Computed values

formula, symmetry, lab value, theory, computed bandgap energy [eV]
beta-MoB2, R-3m, "MoB2 (hexagonal, P6/mmm): band gap = 0 eV (metallic, no gap)", GGA-PBE, 0.0